Calculated properties

DFT-LDA run on TaNbMo2S8 (space group Pmm2), neutral molybdenum-site vacancy (site 1 of 2), supercell size: 24 atoms finished: density of states within about 0.4 eV of the Fermi level = 0.721 states/eV per atom
DFT (PBEsol) run on CrFePd5Pt (space group Amm2) finished: density of states within about 0.4 eV of the Fermi level = 1.174 states/eV per atom, spin polarisation near the Fermi level = 18.92 %, largest spin moment on one atom = 3.272 μB, energy of mixing from CrFePt6 and CrFePd6 in the P4/mmm structure = -7.075 meV/atom
DFT (PBEsol) run on Ti10Ga6N (space group P-31m), manganese-for-titanium substitution (site 1 of 3), 1-in-20 replacement finished: density of states within about 0.4 eV of the Fermi level = 0.877 states/eV per atom
BEEF-vdW run on NiAu3As8 (space group R-3) finished: density of states within about 0.4 eV of the Fermi level = 0.423 states/eV per atom
DFT (PBEsol) run on Ti3V2Mo (space group Cmmm) (remark: not the ground state; doubtful) finished: density of states within about 0.4 eV of the Fermi level = 1.621 states/eV per atom, highest zone-centre vibration of the computed cell = 265.0 cm⁻¹
DFT (PBEsol) run on PdAgTl2Cl6 (space group Fm-3m) finished: density of states within about 0.4 eV of the Fermi level = 0.235 states/eV per atom
r2SCAN meta-GGA run on Ir2Al3 (space group P-3m1) finished: density of states within about 0.4 eV of the Fermi level = 0.463 states/eV per atom
SOGGA run on AuAg6In2 (space group C2/m), neutral indium-site vacancy, supercell size: 36 atoms finished: density of states within about 0.4 eV of the Fermi level = 0.295 states/eV per atom
rev-vdW-DF2 run on 1T-TiTe2 (space group P-3m1), vanadium-for-titanium substitution, 1-in-9 replacement finished: density of states within about 0.4 eV of the Fermi level = 0.571 states/eV per atom, spin polarisation near the Fermi level = 11.25 %, net spin moment of the cell = 1.475 μB, largest spin moment on one atom = 1.357 μB
DFT (PBEsol) run on Sr2Zn4In3Ge (space group C222), Au substituting for Zn (site 2 of 3), 1 in 12 finished: density of states within about 0.4 eV of the Fermi level = 0.372 states/eV per atom
SG4 run on Zr4NbC5 (space group I4/mmm), W substituting for Nb, 1 in 5 finished: density of states within about 0.4 eV of the Fermi level = 0.240 states/eV per atom
r2SCAN meta-GGA run on Y4ZnGa3 (space group Pmm2), lithium-for-gallium substitution (site 3 of 3), 1-in-12 replacement finished: density of states within about 0.4 eV of the Fermi level = 0.881 states/eV per atom
HSE06 hybrid DFT run on SrPdSb (space group P63/mmc), neutral antisite strontium on the antimony sublattice, supercell size: 24 atoms (remark: doubtful) finished: density of states within about 0.4 eV of the Fermi level = 0.304 states/eV per atom
r2SCAN meta-GGA run on V6IrNi (space group Pm-3), ruthenium-for-iridium substitution, 1-in-4 replacement finished: density of states within about 0.4 eV of the Fermi level = 0.931 states/eV per atom
r2SCAN meta-GGA run on Hf3NbC4 (space group Cmmm), neutral carbon interstitial, supercell size: 32 atoms finished: density of states within about 0.4 eV of the Fermi level = 0.214 states/eV per atom
HSE06 hybrid DFT run on Pd3AuP8 (space group R-3) finished: density of states within about 0.4 eV of the Fermi level = 0.298 states/eV per atom, shear modulus (Hill average) = 76.65 GPa, Young's modulus (Hill average) = 196.6 GPa, elastic constant C11 = 244.0 GPa, elastic constant C12 = 93.43 GPa, elastic constant C13 = 112.8 GPa
HISS+SOC run on WMoCrC3 (space group P3m1), neutral Mo vacancy, 24-atom cell (remark: doubtful: the average over energy may be far from the value at the Fermi level itself, and can even change the other way) finished: density of states within about 0.4 eV of the Fermi level = 0.180 states/eV per atom
HSE06 hybrid DFT run on Mo5RuPtAl (space group Pmm2), palladium-for-platinum substitution, 1-in-4 replacement finished: density of states within about 0.4 eV of the Fermi level = 0.450 states/eV per atom
r2SCAN meta-GGA run on CuCr2O4 (space group I41/amd), nickel-for-copper substitution, 1-in-4 replacement (remark: doubtful: the cells may differ in a second way, such as a distortion that only some of them made, so their differences needn't come from the stated change) finished: density of states within about 0.4 eV of the Fermi level = 0.420 states/eV per atom, spin polarisation near the Fermi level = 54.66 %
DFT (PBEsol) run on MgPt3 (space group I4/mmm), neutral magnesium-site vacancy, supercell size: 32 atoms finished: density of states within about 0.4 eV of the Fermi level = 0.731 states/eV per atom
r²SCAN+rVV10+SOC run on LaYPd5Ga2 (space group P4/mmm), neutral La-on-Y antisite, 36-atom cell finished: density of states within about 0.4 eV of the Fermi level = 0.488 states/eV per atom
HSE06 hybrid DFT run on SrCuP (space group P-6m2), neutral He interstitial, 24-atom cell finished: density of states within about 0.4 eV of the Fermi level = 0.086 states/eV per atom
BEEF-vdW run on HfMoCN (space group P31m), bismuth-for-molybdenum substitution (3-fold site), 1-in-9 replacement finished: density of states within about 0.4 eV of the Fermi level = 0.328 states/eV per atom
r2SCAN meta-GGA run on V5RhPt4 (space group P4/mmm) finished: density of states within about 0.4 eV of the Fermi level = 0.797 states/eV per atom
HSE06 hybrid DFT run on WRh2 (space group P21/m) finished: density of states within about 0.4 eV of the Fermi level = 0.509 states/eV per atom
r2SCAN meta-GGA run on PdTe2 (space group P-3m1), Cu substituting for Pd, 1 in 9 finished: density of states within about 0.4 eV of the Fermi level = 0.467 states/eV per atom
DFT (PBEsol) run on Zr5Al4 (space group P63/mcm), indium-for-aluminum substitution (13-fold site), 1-in-16 replacement finished: density of states within about 0.4 eV of the Fermi level = 0.864 states/eV per atom
DFT-LDA run on WMn2 (space group P63/mmc), magnesium-for-manganese substitution (site 1 of 2), 1-in-24 replacement finished: density of states within about 0.4 eV of the Fermi level = 1.286 states/eV per atom
optB88-vdW run on Ti2Pd3Te8Se2 (space group P3m1) finished: density of states within about 0.4 eV of the Fermi level = 0.626 states/eV per atom
HSE12s+SOC run on CaIrAl4Si2 (space group P4/mmm), strontium-for-calcium substitution, 1-in-4 replacement finished: density of states within about 0.4 eV of the Fermi level = 0.177 states/eV per atom
HSE06 hybrid DFT run on SrYSb (space group I4/mmm) finished: density of states within about 0.4 eV of the Fermi level = 0.749 states/eV per atom
optB88-vdW run on AuSn3Sb2 (space group I4/mmm), Mg substituting for Sn (next to 4 Au and 2 Sb), 1 in 15 finished: density of states within about 0.4 eV of the Fermi level = 0.468 states/eV per atom